iron ditelluride (Pa3̄, cubic) / r2SCAN meta-GGA / formation energy per atom: -0.04 eV/atom; vs measured: FeTe2 (ε, Pnnm): formation enthalpy = -17.3 kcal/mol (298 K)